First-principles data

Na interstitial defect near the interface between SiO<sub>2</sub> and the underlying Si<sub>3</sub>N<sub>4</sub>, 1.6 Å into the amorphous SiO2 from interface 2, bonded to 3 O at charge +1 by r2SCAN (remark: one site in one model; shallow levels aren't counted) -> equilibrium charge state over the entire bandgap of amorphous Si<sub>3</sub>N<sub>4</sub> 1 e